Simulation summary

At the GGA-PBE level, a (010)-oriented AgTlSe surface in Pnma, orthorhombic (thickness t = 9.4 Å) shows an electron affinity of 3.55 eV. According to LDA, a Si-for-P substitution (Si_{P}) in SrCuP in P6₃/mmc, hexagonal (1-in-8 replacement) has a density of states within about 0.4 eV of the Fermi level of 0.182 states/eV per atom. According to BLYP, a (112̄0)-oriented Li₄CdP₂ surface in R3̄m, rhombohedral (thickness t = 8.7 Å) has a calculated band gap of 1.16 eV. According to GGA-PBEsol, a neutral Sb antisite on the Te site (Sb_{Te}) (site 2 of 6) in a sheet of BiSb₃Te₆ (20-atom supercell) has a height between the outermost atoms of 7.462 Å, a mean outward shift of the defect site's first shell of neighbours of -0.081 Å and a largest shift of a host atom of 0.118 Å.